compound, space group, case, method, density of states within about 0.2 eV of the Fermi level [states/eV per atom]
Au5In2, C2/c, "(001) surface, 15.0 Å film", HISS, 0.257